DFT results

When tetragonal AgIn5Te4Se4 in P-42m is calculated with r2SCAN+rVV10 and r2SCAN, the longitudinal e_max is 0.20 C/m2, the effective d_33 along the optimum direction is 5.1 pC/N, the highest piezoelectric d constant for shear deformation is 9.5 pC/N, the hydrostatic d coefficient magnitude is 0.0 pC/N, the largest longitudinal open-circuit electric field per unit uniaxial stress is 46.2 mV m/N and the maximum k_t² is 0.6 %.